{"formula": "tetragonal CsO4Br", "sg": "I41/amd, no. 141", "case": "(001)-oriented surface, slab thickness = 14.8 Å", "xc": "r2SCAN", "computed smallest direct gap [eV]": 4.319}
{"formula": "KLiS", "case": "(100) film, about 13 Å thick", "xc": "r2SCAN", "electron affinity [eV]": 1.16}
{"formula": "AgCu4Al2", "case": "thin film exposing the (100) face, thickness ≈ 8 Å, indices referred to the ordered cell, Rh substituted for the outermost Ag", "xc": "PBEsol", "density of states within about 0.2 eV of the Fermi level [states/eV per atom]": 0.371}
{"formula": "tetragonal BaMgAu", "sg": "P4/nmm, no. 129", "xc": "LDA", "remark": "doubtful: it includes the strain energy of another functional's geometry", "energy of formation [eV/atom]": -0.56}
{"formula": "tetragonal AgCu2TiS4", "sg": "I-42m, no. 121", "case": "Cl_S center, 1 out of 16", "xc": "PET-OMat-S (machine-learned potential)", "substitution energy [eV]": -1.19}
{"formula": "zinc-blende HgSe", "case": "Ir_Hg center, 1 out of 16", "xc": "r²SCAN+D3(BJ)", "remark": "doubtful: the moment doesn't fit the electron count, so bands are partly filled on this k-mesh", "computed gap between filled and empty levels [eV]": 0.000}
{"formula": "cubic TaRhNi4", "sg": "F-43m, no. 216", "case": "Rh_Ni⁰ center, 24-atom cell, μ_i = μ_i(pure element)", "xc": "AM05", "remark": "doubtful: it includes the strain energy of another functional's geometry", "defect formation energy [eV]": 0.48}
{"formula": "monoclinic MnOF2", "sg": "P21/c, no. 14", "case": "(010)-oriented surface, slab thickness = 4.9 Å", "xc": "r2SCAN", "net moment [μB/atom]": 1.00}
{"formula": "GeSi2", "sg": "Pmna", "case": "Co substituting for Si (next to 4 Si), 1 in 16", "xc": "AM05", "remark": "doubtful", "net spin moment of the cell [μB]": 0.107, "largest spin moment on one atom [μB]": 0.061}
{"formula": "monoclinic HgSn3SbP", "sg": "P21/m, no. 11", "case": "(010)-oriented surface, slab thickness = 6.0 Å", "xc": "PBEsol", "work function [eV]": 4.32}
{"formula": "orthorhombic Zr5Ge2Sb", "sg": "Fmmm, no. 69", "case": "Zr_i⁰ center, calculated in a cell of 32 atoms", "xc": "HSE12", "density of states within about 0.4 eV of the Fermi level [states/eV per atom]": 0.503}
{"formula": "cubic CuSnBi", "sg": "F-43m, no. 216", "case": "Al_Sn center, 1 out of 8", "xc": "MACE-MPA-0+D3(BJ) (machine-learned potential)", "substitution energy [eV]": 0.31}
{"formula": "BaCa2Sn", "sg": "Cmcm", "case": "(110) surface, 9.5 Å film", "xc": "PBEsol", "work function [eV]": 3.10}
{"formula": "hexagonal InGa4Bi", "sg": "P6/mmm, no. 191", "xc": "vdW-DF3-opt2", "remark": "doubtful: it includes the strain energy of another functional's geometry", "energy of formation [eV/atom]": 0.07}
{"formula": "monoclinic In2Ge2O7", "case": "Rh_Ge center, 1 out of 8", "xc": "r2SCAN", "net spin moment of the cell [μB]": 1, "largest spin moment on one atom [μB]": 0.521}
{"formula": "Ba4CaTa3O12", "sg": "Im-3m", "case": "C substituting for O (next to 1 Ta), 4.17% C", "xc": "HSE12s", "density of states within about 0.4 eV of the Fermi level [states/eV per atom]": 0.000}
{"formula": "Li2CuAgO4", "sg": "Pmm2", "xc": "r2SCAN", "density [g/cm³]": 4.594, "mean distance to the nearest neighbour [Å]": 1.880, "lattice constant a [Å]": 3.055, "lattice constant b [Å]": 5.134, "mean distance from Cu to its 4 nearest neighbours [Å]": 1.828, "mean distance from Li to its 4 nearest neighbours [Å]": 1.990}
{"formula": "SrCu2In5", "sg": "C2/m", "case": "(001) surface, 12.1 Å film", "xc": "BEEF-vdW", "density of states within about 0.2 eV of the Fermi level [states/eV per atom]": 0.419}
{"formula": "monoclinic MgCd3ZnS3Se2", "sg": "Cm, no. 8", "xc": "r2SCAN", "mean electron mass [m_e]": 0.17}
{"formula": "trigonal Ti2W4CN5", "sg": "P3m1, no. 156", "case": "V_N⁰ center (site 1 of 5), calculated in a cell of 48 atoms", "xc": "r2SCAN", "mean outward shift of the defect site's first shell of neighbours [Å]": -0.043, "largest shift of a host atom [Å]": 0.054}
{"formula": "tetragonal CrCuAl", "sg": "P4/nmm, no. 129", "xc": "r2SCAN", "density of states within about 0.2 eV of the Fermi level [states/eV per atom]": 0.349}
{"formula": "rhombohedral KTiS2", "sg": "R3m, no. 160", "xc": "vdW-DF3-opt1", "density of states within about 0.4 eV of the Fermi level [states/eV per atom]": 0.653}
{"formula": "Ba3Pd3Cu", "case": "thin film exposing the (001) face, approximately 15 Å thick, indexed in the unit cell of the ordered structure", "xc": "PBEsol", "work function [eV]": 2.57}
{"formula": "triclinic Au4InSi", "sg": "P-1, no. 2", "case": "(100)-oriented surface, slab thickness = 13.4 Å", "xc": "SG4", "remark": "doubtful: it includes the strain energy of another functional's geometry", "surface energy [J/m2]": 0.73}
{"formula": "cubic Ti6PtSn", "sg": "Pm-3, no. 200", "xc": "EV93", "density of states within about 0.4 eV of the Fermi level [states/eV per atom]": 1.188}
{"formula": "orthorhombic HfTiCrSi2", "sg": "Cmmm, no. 65", "xc": "SG4", "remark": "doubtful: the cell and its end members may not have kept one structure", "energy of mixing from Hf2CrSi2 and Ti2CrSi2 in the P4/mbm structure [meV/atom]": 10.82}
{"formula": "hexagonal ZrAuIn", "sg": "P63mc, no. 186", "case": "(11-20)-oriented surface, slab thickness = 11.4 Å", "xc": "HISS", "computed band gap [eV]": 0.00}
{"formula": "Sn2GeS3", "case": "freestanding sheet", "xc": "PBE0@PBE", "computed band gap [eV]": 2.66}
{"formula": "CoPt2Ni2", "sg": "R3m", "xc": "MACE-MPA-0 (machine-learned potential)", "bulk modulus [GPa]": 221}
{"formula": "tetragonal V4CrMn", "sg": "P4/mmm, no. 123", "xc": "HSE06", "computed band gap [eV]": 0.00}
{"formula": "tetragonal V4Co5", "sg": "I4/mmm, no. 139", "xc": "r2SCAN", "volume [Å³/atom]": 11.3}
{"formula": "L12 AuCu3", "case": "Fe_Au center, 1 out of 8", "xc": "PBEsol", "density of states within about 0.4 eV of the Fermi level [states/eV per atom]": 0.361, "spin polarisation near the Fermi level [%]": -21.08, "largest spin moment on one atom [μB]": 2.580}